DFT results

| crystal | system | method | remark | E_rxn [eV] |
|---|---|---|---|---|
| clean Ru(0001) | reaction MoCl4* → MoCl3* + Cl* (further dissociation; following MoCl5 → MoCl4* + Cl*; the grafted Mo is bonded to one Ru of the surface), A = 1.01 nm² per surface cell | rev-vdW-DF2//r2SCAN+rVV10 | not checked against measurements; other bonds change too | -0.55 |